Q: What does HSE06 give for an Au_Si-Fᵢ pair in Si (charge 0, spin 1, about Cs symmetry) (remark: the ground state is unsure)?
A: The sum of Au atomic spin populations is 0.27 electrons, the sum of F atomic spin populations is 0.03 electrons and the sum of Si atomic spin populations is 1.71 electrons.